{"compound": "CaF2-type CoSi2", "system": "lithium-on-cobalt substitution", "method": "r²SCAN", "remark": "not checked against measurements", "relaxation volume ΔV_rel [Å3]": 4.0, "strain derivative of the formation energy under tensile biaxial strain in the (001) plane [meV/%]": -39, "slope of defect formation energy vs. axial tensile strain, uniaxial stress in the [100] direction [meV/%]": -12}
{"compound": "CH3C(CH)O adsorbed on Al/Co-terminated CoAl(110)", "method": "optB88-vdW//rev-vdW-DF2", "remark": "the same calculation in rev-vdW-DF2 missed its lab check", "formation energy relative to CH4(g), H2O(g) and H2(g) [eV]": 2.17}
{"compound": "cyclo[CH(SiCl)CHCHCHCH](ads) → cyclo[CH(Si)CHCHCHCH](ads) + Cl(ads) on the mixed Ru/Si-terminated (110) surface of CsCl-structured RuSi", "method": "harmonic transition-state theory on rev-vdW-DF2", "remark": "this method missed its lab check on barriers", "log10 of the rate constant of the forward reaction in s⁻¹ at 200 °C": 1.4, "log10 of the rate constant of the forward reaction in s⁻¹ at 300 °C": 3.3, "log10 of the rate constant of the forward reaction in s⁻¹ at 400 °C": 4.7, "lg(k_rev/s⁻¹) at 300 °C, site-normalised, unit coverages": 10.3}
{"compound": "reaction of [Ag(H2O)5]⁺ with C2H2N3⁻ in water yielding dissolved [Ag(C2H2N3)(H2O)] plus 4 H2O", "system": "ligand, in any protonation state: 1,2,4-triazole", "method": "LC-ωPBE-D3(BJ)/SMD//B3LYP-D4 with no outer waters", "remark": "the same calculation in ωB97M-V/SMD missed its lab check; the method's mean absolute error on like measurements is 8.8 log units; a structure keeps a stray imaginary mode", "log10 of the stability constant at 25 °C": 13.8}
{"compound": "gas-phase formation of IrH(acac)(NH2)(CO) from Ir(acac)(CO) and NH3 via oxidative addition", "system": "acac: acetylacetonate", "method": "transition-state theory with Eckart tunneling on PBE0-D3(BJ)//ωB97X-D3(BJ)", "remark": "the same calculation in ωB97M-V missed its lab check on rates; in ωB97M-V at 300 °C it's limited by collisions, so only an upper bound; overstated, as the saddle lies below the reactants; may be far slower at low pressure; the pair may be trapped as a complex", "log10 rate constant (cm3 molecule-1 s-1, 100 °C, high-P limit)": -9.3, "log10 rate constant (cm3 molecule-1 s-1, 200 °C, high-P limit)": -9.2, "log10 rate constant (cm3 molecule-1 s-1, 300 °C, high-P limit)": -9.2, "log10 rate constant (cm3 molecule-1 s-1, 400 °C, high-P limit)": -9.2}
{"compound": "Pt", "space_group": "Fm-3m, no. 225", "system": "Ca on Pt's site at the top of the slip by 1/6[11-2] on (111)", "method": "r²SCAN", "Bader charge of Ca at the site nearest the fault plane [e]": 1.31, "d_min(Ca–X) at the site nearest the fault plane, X = any neighboring atom [Å]": 2.81, "Bader charge of Ca far from the fault [e]": 1.29, "dNN(Ca) far from the fault [Å]": 2.808, "relaxation volume far from the fault [Å3]": 5.3}
{"compound": "gaseous trihydrido(trimethylamine)aluminium (AlH3(NMe3))", "system": "Al atom (bonded to 3 H and N), isolated molecule", "method": "r²SCAN ΔSCF on r²SCAN+rVV10 geometries", "remark": "its lab check passed, but lacked some of these elements", "Al 2p3/2 BE shift from Al with 3 bonded Cl neighbors in AlCl3 vapor [eV]": -4.16, "Al 2p3/2 BE shift, initial-state part (reference: Al bonded to 3 Cl in gas-phase AlCl3) [eV]": -4.03, "final-state relaxation contribution to the Al 2p3/2 chemical shift from aluminum bonded to 3 chlorine atoms in the free AlCl3 molecule [eV]": -0.13}
{"compound": "bare Ru(0001)", "system": "reaction Ru(EtCp)(dmpd) → C14H19Ru* + H* (by C-H scission; Ru(EtCp)(dmpd) = (2,4-dimethylpentadienyl)(ethylcyclopentadienyl)ruthenium) at a full inhibitor layer of aniline (bound by aniline → C6H6N* + ½ H2; 1.9 per nm²), 1.57 nm² cell, gas at 10 Pa", "method": "transition-state theory on r²SCAN+rVV10", "remark": "not checked against measurements; assumes that the H is carried off; with estimated vibrations", "log10(r_net / s⁻¹) per site at 150 °C, competing reactions neglected": 4.2, "log10(r_net / s⁻¹) per site at 250 °C, competing reactions neglected": 4.1, "log10(r_net / s⁻¹) per site at 350 °C, competing reactions neglected": 4.1}